Computed values

The reaction O-H* + Ru(cymene)(chd) → O-Ru(cymene)(chd·H)* (Ru(cymene)(chd) = (1,3-cyclohexadiene)(p-cymene)ruthenium) on amorphous SiO2 with 4.1 OH per nm² (1.45 nm² cell) was studied in HSE06-D3(BJ)//r2SCAN+rVV10 (remark: r2SCAN+rVV10 missed its lab check on barriers; a lower path may exist; one patch of a glass that a learned potential made; the saddle may be that of another motion; the slab has a lower form), where its barrier height measured from the adsorbed state equals 0.71 eV and its ΔE_TS (vs. separated reactants) equals -0.66 eV.
An In atom (with a share of the trapped electrons; neighbours O at 2.14, 2.20, 2.23 and 2.23 Å; nearest metal Zn at 2.58 Å; 1.97 Å from the defect) at an O vacancy holding one H (charge -1; as H on metal; the missing O was bonded to 1 In, 1 Ga and 1 Zn; nearest metals Zn at 1.6 Å, In at 2.0 Å, Ga at 2.5 Å, Zn at 3.1 Å and Zn at 3.5 Å) in amorphous phase of InGaZnO4 (270 K/ps quench) was studied in LAK ΔSCF on r2SCAN geometries (remark: not checked against measurements; a learned potential made the glass; it may ionize in a larger cell; metals trap two of the electrons, and in HSE06 such forms are almost never as stable as charge +1; includes a lasting rearrangement of the glass; without the cell's charged background, about 0.2 eV higher per unit of positive charge), where its indium 3d core-level binding energy minus its mean value in the film without defects equals -0.78 eV.